Calculated properties

Within PET-OMat-S (machine-learned potential), AlInZn$_{3}$O$_{6}$ (R3m) (-2% biaxial strain in the (0001) plane) is found to have a strain energy of 7.674 meV/atom and a mean in-plane stress (negative in compression) of -5.316 GPa.
Within DFT-PBEsol, Cu$_{5}$Co$_{9}$ (P3m1) is found to have a D(E) averaged from about 0.4 eV below to about 0.4 eV above E$_{F}$ of 0.893 states/eV per atom, an electron spin polarization in an energy window around E$_{F}$ of -53.00 % and a maximum atom-resolved spin moment of 1.595 μ_B.
Within revTPSS, PtVSSe$_{3}$ (P3m1) (+1.6% biaxial strain in the (0001) plane) is found to have a calculated band gap of 0.00 eV.
Zr$_{2}$As$_{3}$PS$_{12}$ (Pm) was studied in DFT-PBEsol, where its electron effective mass equals 0.82 mₑ.
PbSiGe$_{6}$ (Amm2) (+1.6% uniaxial strain along [010], other dimensions held) was studied in SCAN (remark: doubtful: the k-mesh, or the interpolation on it, may be too coarse), where its D(E) averaged from about 0.2 eV below to about 0.2 eV above E$_{F}$ equals 0.083 states/eV per atom.
When WS2 (2H, P63/mmc) at ambient pressure is measured, the band gap is 1.35 eV (single crystal, 300 K, indirect, optical absorption). WS2 (P63/mmc) (at 3 GPa) was studied in GW (G0W0@PBE), where its calculated band gap equals 1.24 eV.
CoTiCl$_{6}$ (R3) was studied in rVV10, where its elastic stiffness c44 equals 6.52 GPa, its maximum atom-resolved spin moment equals 2.466 μ_B and its VRH Poisson's ratio equals 0.270.
CrYGe$_{2}$ (Cmcm) was studied in DFT-PBEsol, where its D(E) averaged from about 0.2 eV below to about 0.2 eV above E$_{F}$ equals 0.655 states/eV per atom, its electron spin polarization in an energy window around E$_{F}$ equals -4.21 % and its maximum atom-resolved spin moment equals 2.315 μ_B.
ZrWS$_{3}$Se (P3m1) was studied in r2SCAN+D3(BJ), where its V/N equals 20.7 Å³ per atom.
Within DFT (LDA), ordered GaP$_{0.8}$As$_{0.2}$ (R3m) is found to have a V/N of 20.1 Å³ per atom.
As measured, As (R-3m) has a bulk modulus of 63.1 GPa (298 K). simple cubic arsenic was studied in DFT (LDA), where its bulk modulus B$_{0}$ equals 90 GPa.
Within rev-vdW-DF2, CdSiAsCl (P3m1) is found to have an a-axis length of 4.166 Å, a unit-cell parameter c of 13.66 Å, a crystal density of 4.058 g/cm^3 and a mean NN distance of 2.535 Å.